{"formula": "α-cristobalite SiO2(101) with 4.9 single silanols per nm²", "case": "surface O atom (bonded to H and Si, and to Zr of the adsorbate; donating an H bond to O; level with the adsorbate-free surface's top heavy atom) beside the adsorbed product of the step O-SiMe3* + ZrCl4 → O-ZrCl3* + SiMe3Cl (earlier: SiMe3(NMe2) binds at O-H and loses NMe2 as HNMe2), coverage 0.61 per nm²", "xc": "r²SCAN+rVV10", "remark": "the product may have lower forms", "d(O–H) [angstrom]": 0.97, "d(O–Si) [angstrom]": 1.67, "interatomic distance of the O-Zr bond (substrate to adsorbate) [angstrom]": 2.38, "length of the hydrogen bond donated to oxygen, measured between H and the acceptor [angstrom]": 2.19}
{"formula": "amorphous Al₂O₃ with 7.2 OH groups/nm²", "case": "surface O atom (bonded to H and 2 Al; donating an H bond to O; 2.5 Å below the adsorbate-free surface's top heavy atom) beside intact adsorbed pyrrole, coverage 0.90 × 10¹⁴ cm⁻²", "xc": "r²SCAN+rVV10", "remark": "one small patch, and a learned potential made the glass; the surface is metastable, as it has a lower form; a bond of the surface opens", "d(O–H) [angstrom]": 1.03, "shortest O–Al bond [angstrom]": 1.78, "maximum bond distance r_max(O–Al) [angstrom]": 1.79, "length of the hydrogen bond donated to oxygen, measured between H and the acceptor [angstrom]": 1.54}